Ti3CrN4 [R-3m, #166], (11-20) surface plane, 7.4 Å slab
functional: PET-OMat-S (machine-learned potential)
γ_surf: 2.42 J/m2